First-principles data

When an ordered monolayer of C6H6O (R-OH → RO* + ½ H2, R = phenyl) on clean Ru(0001) (4.54 × 10¹⁴ molecules/cm², 2 per cell) is calculated with optB88-vdW on rev-vdW-DF2 geometries (remark: this kind of calculation missed its lab check; such changes were mostly too negative; noisy by about 0.05 eV), the work function shift ΔΦ on coating is -1.29 eV.

We ran rev-vdW-DF2 on the reaction HCl* → Cl* + H* on Si-terminated NiSi2(111) precovered with 9.5 Cl per nm² (periodic surface cell of 1.15 square nanometres) (remark: the surface itself rearranges; the layer rearranges into a higher form than its reference, and a lower one may exist) and found that its Cl-H separation at the saddle point for the dissociating bond is 1.48 Å, its imaginary frequency of the transition state (magnitude, rigid slab) is 719 cm^-1, its net adsorbate charge at the transition state from Bader analysis is -0.15 e and its ZPVE correction to the forward barrier height is -0.08 eV.

When a surface Zr atom (bonded to 6 O, and to Cl of the adsorbate; 1.1 Å below the adsorbate-free surface's top heavy atom; one of 2 alike) beside intact adsorbed TaCl5 on bare (-111) surface of monoclinic ZrO2 (coverage = 0.75/nm2) is calculated with r²SCAN on r²SCAN+rVV10 geometries, the ground-state Bader charge of Zr is 2.65 e, the Bader charge of Zr with the core hole (hole charge included) is 2.68 e and the initial-state ΔBE(Zr 3d5/2) range across like atoms (max − min) is 0.14 eV.

We ran HSE06 on r²SCAN geometries on an O atom (bonded to 3 In and 1 Zn; 3.05 Å from the defect) at an O vacancy holding one H (charge -1; as H on metal; the missing O was bonded to 4 In; nearest metals In at 2.0 Å, In at 2.2 Å, In at 2.3 Å, In at 2.6 Å and Zn at 3.5 Å) in amorphous In-Zn mixed oxide with a molar In-to-Zn ratio of 2:1 (remark: such values missed their lab check; a learned potential made the glass; it may ionize in a larger cell; metals trap two of the electrons, and in HSE06 such forms are almost never as stable as charge +1; the sign means little, as η is near 1) and found that its oxygen-17 quadrupolar coupling C_Q is 1.77 MHz.